Task: estimate the r²SCAN result for interstitial H in amorphous In-Ga-Zn oxide (In:Ga:Zn = 2:1:1) (Fermi level at the conduction band minimum, against ½H2) (remark: a learned potential made the glass; the activation energy is too high, to judge by measurements).
Answer: standard deviation over samples of the lowest formation energy plus long-range migration barrier (charge +1) 0.09 eV

Task: estimate the HSE06 (relaxed in HSE06) result for H_i in a-In2O3 (Fermi level at the conduction band edge, relative to ½H2) (remark: a learned potential made the glass; the activation energy is too high, to judge by measurements).
Answer: standard deviation over samples of the lowest formation energy plus long-range migration barrier (charge +1) 0.07 eV

Task: estimate the HSE06 result for hydrogen interstitial (H_i) in a-In-Ga-Zn-O with In:Ga:Zn = 2:1:3 (Fermi level at the conduction band edge, relative to ½H2) (remark: a learned potential made the glass; the activation energy is too high, to judge by measurements).
Answer: standard deviation over samples of the lowest formation energy plus long-range migration barrier (charge +1) 0.11 eV

Task: estimate the HISS result for oxygen vacancy in amorphous In–Ga–O (In:Ga = 3:1) (Fermi level at the conduction band edge, relative to ½O2) (remark: a learned potential made the glass; not checked against measurements).
Answer: standard deviation over samples of the lowest formation energy plus long-range migration barrier (charge +2) 0.32 eV

Q: What does r²SCAN give for an O vacancy in amorphous In-Ga-Zn oxide (In:Ga:Zn = 2:3:1) (Fermi level at the conduction band minimum, against ½O2) (remark: a learned potential made the glass; not checked against measurements)?
A: The standard deviation over samples of the lowest formation energy plus long-range migration barrier (charge +2) is 0.18 eV.